When tetragonal yttrium pyrogermanate is calculated with HSE06, the computed bandgap is 5.86 eV.